Simulation summary

With scalar-relativistic CCSD(T), we obtain for an isolated neutral H–Ru atom pair (lowest-lying state found, measured from the free-atom dissociation limit) (remark: not checked against measurements) an interaction energy (0.25 Å apart) of 581.3 eV, an interaction energy (0.3 Å apart) of 401.2 eV, an interaction energy (0.35 Å apart) of 284.9 eV, an interaction energy (0.4 Å apart) of 204.7 eV, an interaction energy (0.45 Å apart) of 148.2 eV and an interaction energy (0.5 Å apart) of 108.0 eV.

Calculations on an isolated pair of neutral Al and Rh atoms (lowest electronic state found, relative to the separate atoms) with scalar-relativistic ωB97M-V (remark: not checked against measurements) yield an interaction energy (0.5 Å apart) of 1111.1 eV, an interaction energy (0.6 Å apart) of 631.2 eV, an interaction energy (0.7 Å apart) of 381.4 eV, an interaction energy (0.8 Å apart) of 238.9 eV, an interaction energy (0.9 Å apart) of 151.2 eV and an interaction energy (1 Å apart) of 94.59 eV.

With scalar-relativistic r²SCAN, we obtain for an isolated neutral P–Rh atom pair (lowest-lying state found, measured from the free-atom dissociation limit) (remark: not checked against measurements) an interaction energy (1.1 Å apart) of 58.48 eV, an interaction energy (1.2 Å apart) of 34.47 eV, an interaction energy (1.3 Å apart) of 19.71 eV, an interaction energy (1.4 Å apart) of 10.28 eV, an interaction energy (1.5 Å apart) of 4.382 eV and an interaction energy (1.6 Å apart) of 0.755 eV.

Calculations on an isolated neutral Sc–Y atom pair (lowest-lying state found, measured from the free-atom dissociation limit) with scalar-relativistic Hartree-Fock (remark: not checked against measurements) yield an interaction energy (1.2 Å apart) of 61.86 eV, an interaction energy (1.3 Å apart) of 42.68 eV, an interaction energy (1.4 Å apart) of 29.78 eV, an interaction energy (1.5 Å apart) of 20.81 eV, an interaction energy (1.6 Å apart) of 14.56 eV and an interaction energy (1.8 Å apart) of 7.485 eV.